First-principles data

- BaCaNi (P21/m): r2SCAN+rVV10 minimum Ni–Ni interatomic distance 2.41 Å, nearest-neighbour Ca–Ni distance 2.88 Å, nearest-neighbour Ba–Ni distance 3.13 Å